[HSE06-D3(BJ) on r2SCAN+rVV10 geometries] parallel-aligned WSe2 bilayer with the top layer shifted halfway from AbA BcB to AbA CaC stacking, site letters run upward through the stack, cations lowercase and anions uppercase (remark: not checked against measurements; sensitive to the layer spacing, which this method didn't relax): total energy relative to the AbA BcB configuration = 30.18 meV per unit cell
[RPBE] L12 Al3Sc (Pm-3m), Ti on Sc's site (remark: not checked against measurements): isotropic elastic dipole (positive for lattice expansion) = -3.6 eV
[r2SCAN+rVV10//rev-vdW-DF2] adsorbed cyclo-CH2CH2CH2CHCH on the (10-11) surface of ruthenium (remark: the same calculation in rev-vdW-DF2 missed its lab check): adsorption energy E_ads (negative = bound) = -2.09 eV, formation energy ΔEf with respect to gaseous CH4 and H2 = 3.33 eV
[transition-state theory on HSE06-D3(BJ)//r2SCAN+rVV10] amorphous WO3 with 4.1 OH per nm² (a model of tungsten's native oxide), reaction MoO2(acac)2 → MoO2(acac)* + acac* (MoO2(acac)2 = bis(acetylacetonato)dioxomolybdenum), 1.46 nm² cell, gas at 10 Pa (remark: r2SCAN+rVV10 missed its lab check on sticking probabilities; from a constrained structure, not a true saddle; one patch of a glass that a learned potential made; with estimated vibrations): Arrhenius activation energy of the reaction from the adsorbed state at 250 °C = 2.04 eV, log k (base 10, k in s⁻¹) for the surface reaction from the adsorbed state at 250 °C = -8.6, log10(k_−1/s⁻¹) for the reverse step at 250 °C = -9.6, log10 γ (γ = reaction probability per collision) at 250 °C = -14.7
[transition-state theory on r2SCAN+rVV10] a-Si2N2O slab carrying 1.7 NH2, 3.4 OH and 3.4 NH per nm² of surface, etch step (*NH)2(*O)Si(OH) + HCl(g) → (*NH)(*O)SiCl(OH) + *NH2 (HCl breaking the Si-N back bond), Si center, neighbors before reaction O (1.62 Å), O (1.66 Å), N (1.70 Å) and N (1.73 Å), scission of the 1.73 Å bond, 1.18 nm² cell (remark: this method missed its lab check on barriers; a higher saddle may lie on the way; its edge-sharing tetrahedra may be unusually reactive; one patch of a glass that a learned potential made; one site of one small amorphous model; the saddle covers only a later part of the step; the surface is metastable, as it has a lower form): base-10 logarithm of the reaction rate in s⁻¹ per unoccupied site, starting from the gaseous reactant at 1 Torr and 250 °C = 0.3, base-10 logarithm of the reaction rate in s⁻¹ per unoccupied site, starting from the gaseous reactant at 1 Torr and 600 °C = 1.1
[ωB97M-V/SMD//B3LYP-D4] aqueous etch step in which the Si-O bond of the Al-silicate cluster Si(OH)3-OAl(OH)2(H2O) is acid-hydrolyzed with H3O⁺, 1 M etchant, 3 more waters treated explicitly, associative channel, distinct from the lowest-lying path found (remark: this method missed its lab check; the metal has fewer neighbors than in many solids, so may react far more easily than its film; the metal may hold too few waters; forms with a further bridge, which can be much lower, were left out): activation free energy at 25 °C (largest rise from the reactants or any earlier minimum) = 82.7 kJ/mol
[TASK on r2SCAN+rVV10 geometries] 2H-MoSe2 (P63/mmc) with Br on 1.56% of the Se sites (5.0×10²⁰ cm⁻³), bulk layered crystal, periodic array of neutral dopants, at the undoped r2SCAN+rVV10 lattice, no spin-orbit coupling (remark: not checked against measurements; its carriers are neither clearly free nor bound): theoretical mean in-gap impurity-band position ⟨EIB⟩ − E_VBM (majority spin) = 1.16 eV, theoretical E_min − E_VBM for the majority-spin impurity band in the gap = 1.02 eV, theoretical top of the spin-up (majority) in-gap impurity band, referenced to the valence band top = 1.24 eV, fractional occupancy f of the majority-spin impurity band within the gap = 49 %, Br-projected weight of the in-gap impurity band (majority spin) = 6 %, contribution of the atoms neighboring Br to the majority-spin in-gap impurity band = 56 %
[rev-vdW-DF2//r2SCAN+rVV10] hydroxylated rutile SnO2(110), with 4.7 terminal OH and 4.7 bridging OH per nm², after adsorbing 6.2 HCl per nm², reaction HCl(g) → HCl(surface, split or whole), in-plane supercell area: 1.29 nm2 (remark: not checked against measurements; sensitive to the slab's thickness): average ΔE of reaction over the coverage range from zero to the present coverage = -0.86 eV, coverage-averaged reaction energy, 4.7 nm⁻² → this coverage = -0.53 eV
[r2SCAN with semicore states] amorphous 2:3:1 indium-gallium-zinc oxide, O atom (bonded to 1 In, 1 Ga and 1 Zn at 1.82 to 2.08 Å), melt-quench model no. 1, without defects (remark: such values missed their lab check; a learned potential made the glass): C_Q(¹⁷O) = 4.92 MHz
[scalar-relativistic r2SCAN] isolated neutral Nb–Xe diatomic system, lowest state found, V(r)/(Z_1Z_2e²/4πε_0r) (remark: not checked against measurements): Coulomb screening function at an internuclear distance of 2.4 Å = 7.08e-05, Coulomb screening function at an internuclear distance of 2.6 Å = 1.79e-05, Coulomb screening function at an internuclear distance of 2.8 Å = -4.45e-06, Coulomb screening function at an internuclear distance of 3 Å = -1.2e-05
[r2SCAN+rVV10] Mo_5 cluster adsorbed on Co(0001), unreacted adsorbed state (remark: this method missed its lab check; rests on an intact structure that is metastable against reacting with the surface): energy of the heaped or upright form less the flat-lying form = 0.50 eV
[rev-vdW-DF2] MoOCl3/Mo(321) (remark: some starts fell apart, so it may be short-lived): ΔZPE of adsorption = 0.02 eV, q_ads (Bader) = -1.92 e, ΔΦ (after minus before adsorption) at one adsorbate per 1.11 nm² = 0.18 eV, harmonic ν_max of the adsorbate = 511 1/cm